magnesium titanium tantalum nitride Mg4Ti2Ta3N9 (No. 12); r2SCAN meta-GGA; width of the clear window above the lowest plasmon: 0.00 eV; width of the hyperbolic range of photon energy: 0.13 eV; chroma C*: 31; lightness L*: 47; redness a*: 28; yellowness b*: -13
scandium gallium sulfide Sc2GaS4 (No. 12); a learned potential, quasi-harmonic to first order, on a structure that the potential relaxed and DFT didn't; mean linear thermal expansion at 300 K by a learned potential: 8.8 10⁻⁶/K; mean linear thermal expansion from 300 to 1000 K by a learned potential: 9.6 10⁻⁶/K; mean Grüneisen parameter at 300 K by a learned potential: 0.64; thermal pressure coefficient at 300 K by a learned potential: 1.08 MPa/K
BaLa2HfB4O12(010) slab (No. 2); r2SCAN meta-GGA; surface energy: 0.84 J/m2
zirconium titanium oxide Zr3TiO8 (No. 121); HSE06 hybrid DFT; static dielectric constant: 37.0